With DFT-r2SCAN, we obtain for orthorhombic Mg<sub>3</sub>Hg<sub>2</sub>Se<sub>5</sub> (Imm2) a density of 5.25 g/cm³, an energy above competing phases of 15 meV/atom and a cohesive energy of 2.84 eV/atom.

With DFT-r2SCAN, we obtain for the (001) surface of tetragonal Nb<sub>5</sub>AlSn<sub>2</sub> (I4/mcm) a surface energy of 1.92 J/m2.

With r2SCAN+rVV10, we obtain for CaRh2O4 (Pnma) a density of 6.86 g/cm³ and a cohesive energy of 5.31 eV/atom.

Calculations on orthorhombic Ba<sub>3</sub>GaGe<sub>3</sub> (Imm2) with DFT-r2SCAN yield a formation energy of -0.68 eV/atom.